orthorhombic barium hydride [No. 62] was studied in r²SCAN shifted to the HSE06 gap, where its direct absorption onset at α = 1 μm⁻¹ equals 4.43 eV, its theoretical excess of the optical onset over the energy gap equals 0.60 eV, its direct absorption onset at α = 10 μm⁻¹ equals 4.51 eV, its direct-transition absorption coefficient α(589 nm) equals 0.00 per μm and its ideal solar cell efficiency for a 0.5 μm thick absorber with direct absorption only equals 0.0 %.
kotoite-type nickel orthoborate was studied in r²SCAN+U shifted to the HSE06 gap, where its direct absorption onset at α = 1 μm⁻¹ equals 5.02 eV, its theoretical excess of the optical onset over the energy gap equals 0.12 eV, its direct absorption onset at α = 10 μm⁻¹ equals 5.45 eV, its direct-transition absorption coefficient α(589 nm) equals 0.00 per μm and its ideal solar cell efficiency for a 0.5 μm thick absorber with direct absorption only equals 0.0 %.
Within r²SCAN+U shifted to the HSE06 gap, orthorhombic F<sub>11</sub>FeSn<sub>2</sub> [No. 72] is found to have a direct absorption onset at α = 1 μm⁻¹ of 4.70 eV, a theoretical excess of the optical onset over the energy gap of 0.04 eV, a direct absorption onset at α = 10 μm⁻¹ of 5.51 eV, a direct-transition absorption coefficient α(589 nm) of 0.00 per μm and an ideal solar cell efficiency for a 0.5 μm thick absorber with direct absorption only of 0.0 %.
trigonal Ba<sub>3</sub>H<sub>12</sub>Ir<sub>2</sub> [No. 164] was studied in r²SCAN shifted to the HSE06 gap, where its direct absorption onset at α = 1 μm⁻¹ equals 4.53 eV, its theoretical excess of the optical onset over the energy gap equals 0.13 eV, its direct absorption onset at α = 10 μm⁻¹ equals 5.17 eV, its direct-transition absorption coefficient α(589 nm) equals 0.00 per μm and its ideal solar cell efficiency for a 0.5 μm thick absorber with direct absorption only equals 0.0 %.
NaAlOS [Pmc21] was studied in r²SCAN shifted to the HSE06 gap, where its direct absorption onset at α = 1 μm⁻¹ equals 5.17 eV, its theoretical excess of the optical onset over the energy gap equals 0.46 eV, its direct absorption onset at α = 10 μm⁻¹ equals 5.93 eV, its direct-transition absorption coefficient α(589 nm) equals 0.00 per μm and its ideal solar cell efficiency for a 0.5 μm thick absorber with direct absorption only equals 0.0 %.
trigonal HfMgO<sub>6</sub>Te [No. 163] was studied in r²SCAN shifted to the HSE06 gap, where its direct absorption onset at α = 1 μm⁻¹ equals 4.83 eV, its theoretical excess of the optical onset over the energy gap equals 0.09 eV, its direct absorption onset at α = 10 μm⁻¹ equals 5.51 eV, its direct-transition absorption coefficient α(589 nm) equals 0.00 per μm and its ideal solar cell efficiency for a 0.5 μm thick absorber with direct absorption only equals 0.0 %.
monoclinic C<sub>9</sub>H<sub>15</sub>NO<sub>7</sub> [No. 4] was studied in r²SCAN+rVV10 shifted to the HSE06 gap, where its direct absorption onset at α = 1 μm⁻¹ equals 4.74 eV, its theoretical excess of the optical onset over the energy gap equals 0.02 eV, its direct absorption onset at α = 10 μm⁻¹ equals 5.04 eV, its direct-transition absorption coefficient α(589 nm) equals 0.00 per μm and its ideal solar cell efficiency for a 0.5 μm thick absorber with direct absorption only equals 0.0 %.
Within r²SCAN shifted to the HSE06 gap, beta-zinc metaphosphate is found to have a direct absorption onset at α = 1 μm⁻¹ of 7.34 eV, a theoretical excess of the optical onset over the energy gap of 0.39 eV, a direct absorption onset at α = 10 μm⁻¹ of 8.48 eV, a direct-transition absorption coefficient α(589 nm) of 0.00 per μm and an ideal solar cell efficiency for a 0.5 μm thick absorber with direct absorption only of 0.0 %.
Within r²SCAN+rVV10 shifted to the HSE06 gap, rhombohedral AgBr<sub>6</sub>Li<sub>2</sub>Sc [No. 146] is found to have a direct absorption onset at α = 1 μm⁻¹ of 3.98 eV, a theoretical excess of the optical onset over the energy gap of 0.14 eV, a direct absorption onset at α = 10 μm⁻¹ of 4.05 eV, a direct-transition absorption coefficient α(589 nm) of 0.00 per μm and an ideal solar cell efficiency for a 0.5 μm thick absorber with direct absorption only of 0.0 %.
Within r²SCAN shifted to the HSE06 gap, MgV2O6 [C2/m] is found to have a direct absorption onset at α = 1 μm⁻¹ of 4.42 eV, a theoretical excess of the optical onset over the energy gap of 0.21 eV, a direct absorption onset at α = 10 μm⁻¹ of 4.64 eV, a direct-transition absorption coefficient α(589 nm) of 0.00 per μm and an ideal solar cell efficiency for a 0.5 μm thick absorber with direct absorption only of 0.0 %.
tetragonal F<sub>4</sub>K [No. 127] was studied in r²SCAN shifted to the HSE06 gap, where its direct absorption onset at α = 1 μm⁻¹ equals 4.06 eV, its theoretical excess of the optical onset over the energy gap equals 0.03 eV, its direct absorption onset at α = 10 μm⁻¹ equals 4.64 eV, its direct-transition absorption coefficient α(589 nm) equals 0.00 per μm and its ideal solar cell efficiency for a 0.5 μm thick absorber with direct absorption only equals 0.0 %.
hexagonal barium platinate [No. 186] was studied in r²SCAN shifted to the HSE06 gap, where its direct absorption onset at α = 1 μm⁻¹ equals 4.12 eV, its theoretical excess of the optical onset over the energy gap equals 0.39 eV, its direct absorption onset at α = 10 μm⁻¹ equals 4.52 eV, its direct-transition absorption coefficient α(589 nm) equals 0.00 per μm and its ideal solar cell efficiency for a 0.5 μm thick absorber with direct absorption only equals 0.0 %.
Within r²SCAN shifted to the HSE06 gap, orthorhombic Cu<sub>2</sub>GaLaO<sub>7</sub>Sr<sub>2</sub> [No. 46] is found to have a direct absorption onset at α = 1 μm⁻¹ of 3.16 eV, a theoretical excess of the optical onset over the energy gap of 0.50 eV, a direct absorption onset at α = 10 μm⁻¹ of 3.41 eV, a direct-transition absorption coefficient α(589 nm) of 0.00 per μm and an ideal solar cell efficiency for a 0.5 μm thick absorber with direct absorption only of 2.5 %.
NdOBr [P4/nmm] was studied in r²SCAN shifted to the HSE06 gap (remark: 4f levels left out), where its direct absorption onset at α = 1 μm⁻¹ equals 6.08 eV, its theoretical excess of the optical onset over the energy gap equals 0.44 eV, its direct absorption onset at α = 10 μm⁻¹ equals 6.23 eV, its direct-transition absorption coefficient α(589 nm) equals 0.00 per μm and its ideal solar cell efficiency for a 0.5 μm thick absorber with direct absorption only equals 0.0 %.
orthorhombic F<sub>3</sub>OSb [No. 63] was studied in r²SCAN+rVV10 shifted to the HSE06 gap, where its direct absorption onset at α = 1 μm⁻¹ equals 3.85 eV, its theoretical excess of the optical onset over the energy gap equals 0.22 eV, its direct absorption onset at α = 10 μm⁻¹ equals 5.44 eV, its direct-transition absorption coefficient α(589 nm) equals 0.00 per μm and its ideal solar cell efficiency for a 0.5 μm thick absorber with direct absorption only equals 0.3 %.
monoclinic AgF<sub>8</sub>GaSr<sub>2</sub> [No. 12] was studied in r²SCAN shifted to the HSE06 gap, where its direct absorption onset at α = 1 μm⁻¹ equals 5.73 eV, its theoretical excess of the optical onset over the energy gap equals 1.01 eV, its direct absorption onset at α = 10 μm⁻¹ equals 7.71 eV, its direct-transition absorption coefficient α(589 nm) equals 0.00 per μm and its ideal solar cell efficiency for a 0.5 μm thick absorber with direct absorption only equals 0.0 %.
Within r²SCAN shifted to the HSE06 gap, ScAl(BO3)2 [R-3] is found to have a direct absorption onset at α = 1 μm⁻¹ of 6.77 eV, a theoretical excess of the optical onset over the energy gap of 0.33 eV, a direct absorption onset at α = 10 μm⁻¹ of 6.93 eV, a direct-transition absorption coefficient α(589 nm) of 0.00 per μm and an ideal solar cell efficiency for a 0.5 μm thick absorber with direct absorption only of 0.0 %.
Within r²SCAN+rVV10 shifted to the HSE06 gap, rhombohedral HgI<sub>2</sub>Sr [No. 166] is found to have a direct absorption onset at α = 1 μm⁻¹ of 4.05 eV, a theoretical excess of the optical onset over the energy gap of 0.15 eV, a direct absorption onset at α = 10 μm⁻¹ of 4.54 eV, a direct-transition absorption coefficient α(589 nm) of 0.00 per μm and an ideal solar cell efficiency for a 0.5 μm thick absorber with direct absorption only of 0.0 %.
Within r²SCAN+rVV10 shifted to the HSE06 gap, tetragonal Br<sub>5</sub>CdCsRb<sub>2</sub> [No. 140] is found to have a direct absorption onset at α = 1 μm⁻¹ of 4.29 eV, a theoretical excess of the optical onset over the energy gap of 0.15 eV, a direct absorption onset at α = 10 μm⁻¹ of 5.19 eV, a direct-transition absorption coefficient α(589 nm) of 0.00 per μm and an ideal solar cell efficiency for a 0.5 μm thick absorber with direct absorption only of 0.0 %.
triclinic F<sub>3</sub>O<sub>3</sub>V<sub>2</sub> [No. 1] was studied in r²SCAN+U shifted to the HSE06 gap, where its direct absorption onset at α = 1 μm⁻¹ equals 2.84 eV, its theoretical excess of the optical onset over the energy gap equals 0.02 eV, its direct absorption onset at α = 10 μm⁻¹ equals 3.03 eV, its direct-transition absorption coefficient α(589 nm) equals 0.00 per μm and its ideal solar cell efficiency for a 0.5 μm thick absorber with direct absorption only equals 6.4 %.
triclinic C<sub>12</sub>H<sub>10</sub>CuN<sub>6</sub>O<sub>3</sub> [No. 2] was studied in r²SCAN+rVV10 shifted to the HSE06 gap, where its direct absorption onset at α = 1 μm⁻¹ equals 3.33 eV, its theoretical excess of the optical onset over the energy gap equals 0.40 eV, its direct absorption onset at α = 10 μm⁻¹ equals 3.63 eV, its direct-transition absorption coefficient α(589 nm) equals 0.00 per μm and its ideal solar cell efficiency for a 0.5 μm thick absorber with direct absorption only equals 2.8 %.
Within r²SCAN shifted to the HSE06 gap, ZnTeO3 [P21/c] is found to have a direct absorption onset at α = 1 μm⁻¹ of 3.79 eV, a theoretical excess of the optical onset over the energy gap of 0.04 eV, a direct absorption onset at α = 10 μm⁻¹ of 4.78 eV, a direct-transition absorption coefficient α(589 nm) of 0.00 per μm and an ideal solar cell efficiency for a 0.5 μm thick absorber with direct absorption only of 0.3 %.
Ce1 Cl8 Cs1 Pb2 [#10] was studied in r²SCAN+U shifted to the HSE06 gap, where its direct absorption onset at α = 1 μm⁻¹ equals 5.42 eV, its theoretical excess of the optical onset over the energy gap equals 1.43 eV, its direct absorption onset at α = 10 μm⁻¹ equals 6.24 eV, its direct-transition absorption coefficient α(589 nm) equals 0.00 per μm and its ideal solar cell efficiency for a 0.5 μm thick absorber with direct absorption only equals 0.0 %.
trigonal Br<sub>6</sub>CsSrY [No. 163] was studied in r²SCAN+rVV10 shifted to the HSE06 gap, where its direct absorption onset at α = 1 μm⁻¹ equals 5.93 eV, its theoretical excess of the optical onset over the energy gap equals 0.01 eV, its direct absorption onset at α = 10 μm⁻¹ equals 5.99 eV, its direct-transition absorption coefficient α(589 nm) equals 0.00 per μm and its ideal solar cell efficiency for a 0.5 μm thick absorber with direct absorption only equals 0.0 %.